AlBN<sub>2</sub> [Pmc2<sub>1</sub>, orthorhombic], +2% uniaxial strain parallel to [100]
functional: GGA-PBEsol
average volume per atom: 8.2 Å³/atom